Computed values

PBE gives Cs<sub>4</sub>Cu<sub>6</sub>Te<sub>5</sub> (space group P31m) (+1.6% biaxial strain in the (11-20) plane) an electron effective mass of 0.52 mₑ. LDA gives an atomically thin sheet of PbSnO<sub>2</sub> (+2% uniaxial strain in its plane, at right angles to a shortest lattice vector, other dimensions held) (remark: doubtful: the k-points may have missed a band edge, or a crossing of bands) an electron effective mass of 0.52 mₑ. revPBE gives BaAlSiH (space group P3m1) (+0.5% biaxial strain in the (0001) plane) an electron effective mass of 0.28 mₑ. LDA gives Pb<sub>2</sub>SnTiO<sub>6</sub> (space group R3m) (-0.8% uniaxial strain along [0001]) an electron effective mass of 0.86 mₑ. GLLB-SC predicts that CaMgPI (space group R3m) has an electron effective mass of 0.46 mₑ. LDA (VWN) gives Sc2Ge2S5 (space group P-3m1) an electron effective mass of 0.35 mₑ. LDA gives NaCrSe<sub>2</sub> (space group R-3m) (+0.75% uniaxial strain along [1-100]) (remark: doubtful) an electron effective mass of 0.33 mₑ. PBE predicts that otavite (cadmium(II) carbonate) (space group R-3c) has an electron effective mass of 0.56 mₑ. PBEsol+D3 predicts that MgCdZn<sub>2</sub>O<sub>4</sub> (space group Amm2) (+2.4% biaxial strain in the (001) plane, other dimensions held) has an electron effective mass of 0.17 mₑ. PW91 gives Ta<sub>2</sub>O<sub>5</sub> (ditantalum pentoxide) (space group Cmmm) (-1.5% uniaxial strain along [100]) (remark: doubtful) an electron effective mass of 0.41 mₑ. r²SCAN gives ferroelectric lithium metatantalate (space group R3c) an electron effective mass of 1.09 mₑ. r²SCAN gives YAlSi<sub>2</sub>O<sub>7</sub> (space group C2) an electron effective mass of 0.52 mₑ.